At the HISS level, AgAlGaLiS₄ (I-4) (remark: doubtful: it includes the strain energy of another functional's geometry) shows an energy of mixing from LiAgAl2S4 and LiAgGa2S4 in the I-42m structure of 0.634 meV/atom.